First-principles data

1. amorphous GaZnO_x (Ga/Zn = 1/1), H atom (of a hydroxyl; nearest O at 0.969 and 2.42 Å; its O has Zn at 1.91 Å (which has 4 O), Zn at 1.99 Å (3 O)) at interstitial H (charge -1; as a hydroxyl; nearest metals Zn at 2.5 Å, Zn at 2.6 Å, Zn at 3.0 Å, Ga at 3.0 Å and Zn at 3.2 Å): HSE06 on r²SCAN geometries (remark: such values missed their lab check, which had only other elements; a learned potential made the glass; metals trap two of the electrons) quadrupole coupling C_Q of ²H 0.294 MHz, field-gradient asymmetry η 0.04
2. added Bi atom in a-La$_2$O$_3$, mean over cells' lowest sites: HSE06 on r²SCAN geometries (remark: not checked against measurements; a learned potential made the glass; this method may prefer other sites; charge or spin leaves the guest in some cells; a charge between them is left out, as it didn't stay on the guest) transition level above valence band (+5/+3) 0.98 eV
3. gallium nitride GaN, V$_{Ga}$–Zn$_{Ga}$ center, net spin 3 μB at charge -1 and 2 μB at charge -2: HISS (remark: the spin is unsure; the pair isn't bound at some charges; this method missed its lab check) transition level above valence band (-1/-2) 2.10 eV, transition level below conduction band (-1/-2) 1.96 eV
4. (OH + H)/Ge(100)-(2×1) (one pair per dimer, all OH on one side of the row), surface O atom (bonded to Ge, and to Zr of the adsorbate; 0.1 Å above the adsorbate-free surface's top heavy atom) beside the adsorbed product of the step O-H* + ZrCl4 → O-ZrCl3* + HCl, coverage 0.78 per nm²: r²SCAN ΔSCF on r²SCAN+rVV10 geometries (remark: its lab check passed, but had no case like this; the product may have lower forms) core-level O 1s binding energy (from the vacuum level of the adsorbate-free surface, calibrated to one measured line) 535.16 eV